Computed values

CaMn2Sn2 (I4/mmm) by r2SCAN (remark: not the ground state) => magnetization M 1.43 μB per atom
Co2Cu3Al3 (Pmmm) by SOGGA => magnetization M 0.08 μB per atom
Ti3Au2In (P4/mmm), at p = 16 GPa by HSE06 (remark: doubtful) => magnetization M 0.44 μB per atom
NbTi2O6 (P-31m) by WC => magnetization M 0.00 μB per atom
Mo3VS8 (P-6m2), +1.5% biaxial strain in the (0001) plane by MS-B86bl => magnetization M 0.08 μB per atom
Pt5Ni4Au (P4/mmm) by LDA => magnetization M 0.17 μB per atom
PbMoF6 (P312) by PBEsol+SOC => magnetization M 0.25 μB per atom
FeCo2PtN (P4/mmm), (001)-plane biaxial strain: -2% by LDA => magnetization M 1.08 μB per atom
YFeC2 (Amm2) by LDA+U => magnetization M 0.09 μB per atom
Fe3Al2Si (P-3m1), (0001)-plane biaxial strain: +2% by r2SCAN (remark: doubtful) => magnetization M 0.19 μB per atom
Hf2TiVO8 (Pmm2), uniaxially strained by +1.6% along [010] by r2SCAN => magnetization M 0.08 μB per atom
CoAgCu3 (R3m), (0001)-plane biaxial strain: -2% by r2SCAN => magnetization M 0.36 μB per atom
Cd5CuO6 (P31m) by HSE06 => magnetization M 0.08 μB per atom
SrMoFeP2 (I-4m2), 120° spiral magnetic order by r2SCAN => magnetization M 0.00 μB per atom
MnAu5Ag2 (I4/mmm) by PBEsol => magnetization M 0.54 μB per atom
Mn3FePd4 (P4/mmm) by PBEsol (remark: not the ground state) => magnetization M 2.04 μB per atom
Mn2Zn5Ga (Pbam) by BLYP => magnetization M 0.66 μB per atom
V2Mo2SeTe7 (P3m1) by rev-vdW-DF2 => magnetization M 0.14 μB per atom
Co5Ni3Ag2 (Amm2), lattice parameters set to Co5Ni3Cu2 values by r2SCAN => magnetization M 1.08 μB per atom
Ti2Mn2Rh2AlGe (P-4m2) by PBEsol => magnetization M 0.10 μB per atom
ZrMn6Ge6 (P6/mmm), ↑↑ spin arrangement by HISS => magnetization M 1.16 μB per atom
Au2Co2TeO6 (C2/m) by OFR2 => magnetization M 0.55 μB per atom
CdMnTe2 (Cm) by LDA => magnetization M 0.00 μB per atom
AcFeO6Br (P312) by HSE12 => magnetization M 0.22 μB per atom
MnCuCoAl (F-43m) by OFR2 => magnetization M 1.11 μB per atom
Fe2Pd3Ni3 (Pmmm) by LDA => magnetization M 1.14 μB per atom
Li14Mn2O9 (P-3), (0001) plane strained biaxially by +3%, remaining dimensions unchanged by HSE06 => magnetization M 0.40 μB per atom
HfTiAu2 (C2/m), +3.6% uniaxial strain along [100] by HISS => magnetization M 0.41 μB per atom
Ba2SrRuO6 (Fm-3m) by revTPSS => magnetization M 0.20 μB per atom
Fe3Co4Ga (P4/mmm) by r2SCAN+SOC => magnetization M 1.87 μB per atom
BaSrMnZn2As2O2 (I4mm), +1% biaxial strain in the (001) plane, other dimensions held by BEEF-vdW => magnetization M 0.54 μB per atom
CoNi4Al5 (P3m1), at 8 GPa by PBEsol => magnetization M 0.10 μB per atom